We ran HSE06 on a Mn dopant on a Cr site (site 1 of 2) in HfCr₂CaO₆ (R3) (1 out of 8) and found that its calculated gap between filled and empty levels is 2.470 eV, its net spin moment of the cell is 1 μB and its largest spin moment on one atom is 3.450 μB.
We ran r²SCAN+D3(BJ) on a F dopant on an O site (2-fold site) in ZnP₂O₄H₄ (Pmma) (1 out of 16) and found that its lattice constant a is 6.346 Å, its lattice constant b is 5.319 Å, its lattice constant c is 7.293 Å, its mean distance from the doped site to its nearest neighbour is 1.655 Å and its change in volume per atom is -0.456 %.
When neutral Ga on the Mn site in Ga₂Pd₃Mn (P4/mmm) (24-atom cell, chemical potentials of the pure elements) is calculated with PBEsol, the defect formation energy is -1.0 eV.
We ran rev-vdW-DF2 on a freestanding sheet of ordered GeSe₀.₅Te₀.₅ (Pmc2₁) (1-layer) and found that its electron affinity is 3.7 eV.